DFT results

single O2 molecule on suspended monolayer h-BN perforated by a triangular nine-atom (B_6N_3) pore, with one H bonded to each of its 9 edge atoms, bound by physisorption / r²SCAN+rVV10 / distance between the center of mass and the sheet midplane: 1.64 Å / in-plane distance from the molecule's centre of mass to the defect centre: 1.20 Å / tilt of the molecule's axis away from the membrane normal: 87 ° / net Bader charge on the molecule: -0.02 e / minimum distance between O of the molecule and H of the sheet: 2.58 Å / minimum distance between O of the molecule and N of the sheet: 3.29 Å